compound & space group & case & theory & remark & result \\
\hline
Cd₂ZnTe₃ & Cmc2₁ & +2% biaxial (010) strain at constant perpendicular cell length & PBEsol & - & hole mass (harmonic mean over directions) 0.157 m_e; mean in-plane stress, positive in tension 1.830 GPa \\
Mo₄SeTe₇ & P3m1 & -1% uniaxial strain parallel to [1-100] & GLLB-SC & - & hole mass (harmonic mean over directions) 1.755 m_e \\
LaLuAl2O6 & P-3m1 & at 3 GPa & mBJ & - & hole mass (harmonic mean over directions) 3.284 m_e \\
BaSrHfSnO₆ & Pmmm & uniaxial ε_[010] = +1.6%, ε_⊥ = 0 & PBE & doubtful & hole mass (harmonic mean over directions) 1.207 m_e \\
CdSiCS & P3m1 & -1.5% uniaxial strain parallel to [0001] & r2SCAN & - & hole mass (harmonic mean over directions) 0.512 m_e \\
SrGa₂As₂ & P2₁/c & ε_biax = -1% in the (001) plane & revPBE+D3(BJ) & - & hole mass (harmonic mean over directions) 0.559 m_e \\
Tl₂Y₂S₃O & Pm & - & PBE & - & hole mass (harmonic mean over directions) 0.442 m_e \\
Cu₃NbSe₂S₂ & Cmm2 & ε_biax = +1% in the (001) plane & GLLB-SC & - & hole mass (harmonic mean over directions) 0.669 m_e \\
rutile-type calcium bromide & - & at 2 GPa & r2SCAN & - & hole mass (harmonic mean over directions) 1.546 m_e \\
MgZnO₂ & P3m1 & - & LDA & - & hole mass (harmonic mean over directions) 1.006 m_e \\
SnGeSi₂S₈ & P3 & - & r2SCAN & - & hole mass (harmonic mean over directions) 1.083 m_e \\
TiSi₂C₃ & I-4m2 & - & LDA & - & hole mass (harmonic mean over directions) 0.718 m_e; shear modulus (Hill average) 83.72 GPa; Young's modulus (Hill average) 221.6 GPa; elastic constant C11 422.1 GPa; elastic constant C12 54.55 GPa \\
Ge₅SnN₈ & Pm & - & PBE & doubtful & hole mass (harmonic mean over directions) 5.478 m_e \\
InAg7O4 & P2/m & - & PBE & - & hole mass (harmonic mean over directions) 0.757 m_e \\
Ga4Al2P5As & Cm & +2% biaxial strain in the (001) plane & PBEsol & - & hole mass (harmonic mean over directions) 0.282 m_e; energy relative to the unstrained cell 7.381 meV/atom; mean in-plane stress, positive in tension 2.884 GPa \\
LaSbO4 & Cmc21 & - & PBE & doubtful & hole mass (harmonic mean over directions) 1.931 m_e \\